Simulation summary

a single Mg adatom at an A step (with a square microfacet) of Al(111) was studied in transition-state theory on r²SCAN+rVV10 (remark: this method missed its lab check on barriers; the prefactor is assumed, and may be tenfold off), where its Γ<sub>ex</sub> per path for step descent at 25 °C equals 1.8e+10 s⁻¹ and its Γ<sub>ex</sub> per path for step descent at 100 °C equals 4.3e+10 s⁻¹.
a single Mg adatom at an A-type step on Mg(0001) was studied in transition-state theory on PBEsol with r²SCAN+rVV10's prefactor (remark: the same calculation in r2SCAN+rVV10 missed its lab check on barriers; the prefactor is assumed, and may be tenfold off; only a scale, as the barrier is under 3 kT), where its Γ<sub>ex</sub> per path for step descent at 25 °C equals 1.1e+12 s⁻¹, its Γ<sub>ex</sub> per path for step descent at 100 °C equals 1.1e+12 s⁻¹, its Γ<sub>ex</sub> per path for step descent at 250 °C equals 1.1e+12 s⁻¹ and its Γ<sub>ex</sub> per path for step descent at 400 °C equals 1.1e+12 s⁻¹.